DFT results

At the DFT-r2SCAN level, Pd₃₂Fe₃₁Ti (I4/mmm) shows a mass density of 9.79 g/cm^3, an E_hull (compound itself excluded from the hull) of 18 meV per atom, an E_coh per atom of 4.52 eV atom⁻¹ and a DOS at EF of 0.60 per eV per atom. According to DFT-r2SCAN, the (010) surface of cadmium orthostannate (Cd₂SnO₄) (Pbam) has an ionization energy of 6.01 eV. According to DD-RSH-CAM with spin-orbit coupling, LuAP (LuAP) has a theoretical band-gap energy of 9.05 eV. At the DFT-r2SCAN level, Ru₂InO₆ (P3̄m1) shows a shear elastic modulus of 72 GPa and an elastic modulus (E) of 185 GPa. According to DFT-r2SCAN, the (101) surface of Nd₃B₂N₄ (Immm) has a work function φ of 2.65 eV. At the a fit to the RPA's screening (on r²SCAN's bands) level, langbeinite-type Zr₂Ba₂Si₃O₁₂ shows an inverse screening length μ of 1.35 Å⁻¹. According to DFT-r2SCAN, a neutral O monovacancy in monoclinic lanthanum oxyorthosilicate has a change in net spin moment caused by a single vacancy of 0.00 μ_B. According to DFT-r2SCAN, Ru₄Ta₁₁ (P4₂/mnm) has a V/N of 16.9 Å³/atom. According to r²SCAN+rVV10, Cd3O2Cl2 (P21/c) has a shear elastic modulus of 22 GPa and an elastic modulus (E) of 61 GPa. At the DFT-HSE06 level, CuNa₄O₃ (Cc) shows a formation energy of -1.13 eV atom⁻¹. At the DFT-r2SCAN level, the (110) surface of Al₂Ru₃Ge (Cmmm) shows a specific surface energy of 2.41 J m⁻². According to RPBE, the (001) surface of MoSmO₄Cl (C2/m) has a RPBE adsorption energy of H of 0.80 eV. At the RPBE level, the (001) surface of SiAs₄Se₈ (P4̄) shows a RPBE adsorption energy of H of 0.88 eV. According to r²SCAN+rVV10, the (311) surface of CdLi₂Sb (Fm3̄m) has a work function φ of 3.61 eV. According to DFT-r2SCAN, the (011̄8) surface of Ru₄V₃Si (R3̄m) has a specific surface energy of 2.51 J m⁻². According to DFT-r2SCAN, SnTi₃O (Cmcm) has a V/N of 14.8 Å³/atom. At the DFT-r2SCAN level, SrIn (Cmcm) shows a V/N of 35.4 Å³/atom. At the DFT-r2SCAN level, BiSn₃Pr₂ (Cmmm) shows a shear elastic modulus of 32 GPa and an elastic modulus (E) of 80 GPa. At the band alignment in G0W0 (on r²SCAN's bands) level, the (001) surface of Hf₂Ba₃O₇ (I4/mmm) shows an IP (G0W0) of 5.16 eV, an EA (G0W0) of -0.51 eV, a G0W0 valence band offset (hole barrier) from CdTe at the most stable surface of -1.13 eV, a minimum carrier injection barrier from CdTe in G0W0 of -1.13 eV and an E_CBM − E_CBM(CdTe) for the most stable facet in G₀W₀ of 5.00 eV. At the DFT-r2SCAN level, the (321) surface of InNb₆Ta (Pm3̄) shows a work function φ of 3.78 eV. According to DFT-r2SCAN, RbTiTaO5 (Pnma) has a mass density of 5.59 g/cm^3, an E_hull (compound itself excluded from the hull) of -11 meV per atom and an E_coh per atom of 6.51 eV atom⁻¹. According to DFT-HSE06, SnAlAgSe₄ (I4̄) has a theoretical band-gap energy of 2.09 eV. Measurements on SnAlAgSe4 (tetragonal) find a band gap of 1.85 eV. At the DFT-r2SCAN level, La3Al5O12 (Ia-3d) (gap: HSE06, wavelength: 589, thickness: 500) shows a theoretical Kane energy EP of the lowest direct interband transition of 0.00 eV. At the RPBE level, the (111) surface of Ga₂AuTi (P4/mmm) shows a RPBE adsorption energy of H of -0.014 eV. According to PBE0, ScGaO3 (C2/m) has a V/N of 11.8 Å³/atom. According to HSE06 with spin-orbit coupling where it matters, averaged at 300 K, over all directions, Cu₃SbSe₃ (Pnma) has a HSE06 mean hole effective mass mh* of 0.59 mₑ. At the DFT-r2SCAN level, the (211) surface of GdCu4In (F-43m) shows a specific surface energy of 1.55 J m⁻². According to r²SCAN+rVV10, the (112̄0) surface of Al₄CdAs₄S (R3m) has a specific surface energy of 0.88 J m⁻². According to HSEsol, Sn₃Ba₂O₈ (C2/m) has a theoretical band-gap energy of 3.94 eV. At the r²SCAN+rVV10 level, ZnHg₂Se₃ (Cc) shows a mass density of 7.33 g/cm^3, an E_hull (compound itself excluded from the hull) of 23 meV per atom and an E_coh per atom of 2.30 eV atom⁻¹. At the r²SCAN+U level, TiZr₇Al₄Fe₄Ca₁₂Si₄O₄₈ (P1) shows a formation energy of -3.33 eV atom⁻¹. At the DFT-r2SCAN level, calcium thiosilicate (Ca₂SiS₄) (Pnma) shows an electron density-of-states effective mass of 2.14 mₑ, a hole density-of-states effective mass of 3.17 mₑ, a minimum interband spacing to the next-higher band over near-edge electron states of 0.00 eV, a minimum directional electron effective mass of 0.71 mₑ, an effective electron mass mn* in the direction of largest mass of 11.24 mₑ and a magnitude of the exchange splitting of the conduction band edge of 0.00 eV.